Calculated properties

orthorhombic Ti11Rh9Pt4 (Cmmm, orthorhombic) was studied in r²SCAN, where its electronic DOS at the Fermi energy equals 0.51 per eV per atom.

monoclinic Nb2PdSn (P2_1/m, monoclinic) was studied in r²SCAN, where its electronic DOS at the Fermi energy equals 0.55 per eV per atom.